crystal & space group & system & method & remark & result & measured \\
\hline
TiZrHf$_{2}$O$_{8}$ & No. 25 & - & LDA & - & lattice parameter a 3.494 Å; unit cell dimension b 6.995 Å; c 5.083 Å; calculated density 8.342 g/cm^3; average nearest-neighbor distance 1.990 Å & - \\
AlCoTa & No. 65 & - & PBEsol & - & enthalpy of formation -0.2 eV per atom & - \\
NbAuCGe & No. 160 & - & PET-MAD-S 1.6 (machine-learned potential) & without LO-TO splitting & highest-frequency Γ mode without LO–TO splitting 605 cm-1 & - \\
trigonal dititanium carbide & No. 166 & biaxial ε$_{∥}$ = -1.5%, (10$\bar{1}$0) plane & PBEsol & - & density of states within about 0.2 eV of the Fermi energy 0.579 states/eV per atom; average band velocity magnitude at E$_{F}$ 3.051 10⁵ m/s; strain energy E$_{s}$ 6.659 meV per atom; avg. in-plane stress (+ = tension) -4.703 GPa & - \\
LuScO$_{3}$ & No. 156 & - & PBEsol & - & G$_{H}$ 39.17 GPa; isotropic Young's modulus in the Voigt–Reuss–Hill (VRH) scheme 109.2 GPa; C$_{11}$ 288.1 GPa; C$_{12}$ 171.1 GPa; C$_{13}$ 117.4 GPa; C$_{33}$ 202.4 GPa & - \\
copper dialuminide (CuAl$_{2}$) & No. 139 & - & PBE & doubtful & average band velocity magnitude at E$_{F}$ 10.42 10⁵ m/s & - \\
CuAuO & No. 67 & under an applied pressure of 6 GPa & revPBE & doubtful: the gap is so narrow that the bands may be crossed or inverted & theoretical direct gap E$_{g}$,dir 0.062 eV & - \\
ZrTiN2I2 & Pmm2 & - & PBE+D3(BJ) & - & theoretical direct gap E$_{g}$,dir 0.424 eV & - \\
ZrTiO4 & Cmmm & - & PBEsol & - & lattice parameter a 6.634 Å; unit cell dimension b 6.701 Å; c 3.104 Å; calculated density 4.888 g/cm^3; average nearest-neighbor distance 1.987 Å; shortest center-to-vertex distance in the Ti coordination polyhedron 1.956 Å & ZrTiO4 (orthorhombic, Pbcn): density 5.15 g/cm³ (theoretical density from unit cell) \\
MnPd$_{6}$O$_{8}$ & No. 225 & - & PET-OMat-S (machine-learned potential) & - & lowest optical phonon frequency at Γ (imaginary shown as negative) -254.4 cm-1 & - \\
Al$_{4}$ZnPd & No. 97 & biaxial ε$_{∥}$ = +1.2%, (100) plane & LDA & - & density of states within about 0.2 eV of the Fermi energy 0.369 states/eV per atom & - \\
ScGeSbTe4 & I-4m2 & - & PBEsol & - & average volume per atom 29 Å³/atom & - \\